Calculated properties

With RPBE//r2SCAN+rVV10, we obtain for the etch step (*O)SiF3 + Cl(g) → *O• + SiClF3(g) (Cl• breaking the last Si-O back bond, from the Si side; once the site has reacted with 2 HF) on am-SiO2 with 4.1 F per nm² of surface (at a site where one Si atom starts bonded to F at 1.56, F at 1.57, F at 1.57, O at 1.60 Å, 1.45 nm² cell) (remark: not checked against measurements; one patch of a glass that a learned potential made; one site of one small amorphous model; the surface is metastable, as it has a lower form; without the halogen atom's spin-orbit coupling) an adsorption energy E_ads prior to reaction, with negative values for exothermic adsorption of 0.18 eV, a reaction energy from the separated reactants to the separated products of 0.63 eV and an energy of the adsorbed product state with respect to the separated reactants of 0.98 eV.